1. ordered Hf0.5Zr0.5O2 (#12), at the lattice parameters of HfTiO4: rev-vdW-DF2 computed smallest direct gap 4.500 eV
2. ordered Si0.4Ge0.6 (#166): LDA computed smallest direct gap 0.569 eV
3. MgCdZnO3 (#156), ε_biax = -1% in the (0001) plane: PBEsol+U computed smallest direct gap 0.540 eV
4. ZnO (#87): RS-DDH+SOC computed smallest direct gap 3.679 eV; vs observed: ZnO (P63mc): band gap 3.37 eV (300 K)
5. ordered In0.4Al0.6P0.8As0.2 (#160): HSE06 computed smallest direct gap 1.787 eV, hole mass (harmonic mean over directions) 0.289 m_e
6. ordered Na0.8K0.2I (#71): SCAN computed smallest direct gap 4.244 eV
7. rutile SnO2, ε = +1.6% along [110], all other strain components zero: HISS computed smallest direct gap 4.207 eV, energy relative to the unstrained cell 4.198 meV/atom, uniaxial stress, positive in tension 6.996 GPa; vs observed: unstrained SnO2 (rutile, P42/mnm): band gap 3.59 eV
8. BeCN2 (#119), under an applied pressure of 2.5 GPa: PBE0-1/3 computed smallest direct gap 6.969 eV
9. SnGe7Si4 (#156): mBEEF (remark: doubtful: the cell isn't fully relaxed) computed smallest direct gap 0.084 eV
10. Au3PSe4 (I-42m): PBE0 computed smallest direct gap 0.455 eV
11. RbBeCl3 (#36), uniaxially strained by +2.4% along [001]: HSE06 computed smallest direct gap 6.773 eV
12. half-Heusler HfRhAs (F-43m): r²SCAN computed smallest direct gap 0.697 eV
13. LiH2I (#59): r²SCAN computed smallest direct gap 5.330 eV
14. NaYO2 (#160): B3PW91 computed smallest direct gap 5.998 eV
15. PoAlGaO4 (#119): SCAN+rVV10 computed smallest direct gap 1.230 eV
16. CaCuTeF (P4/nmm), +1.5% biaxial strain in the (001) plane, other dimensions held: HSE06 computed smallest direct gap 2.497 eV, energy relative to the unstrained cell 3.691 meV/atom, mean in-plane stress, positive in tension 1.988 GPa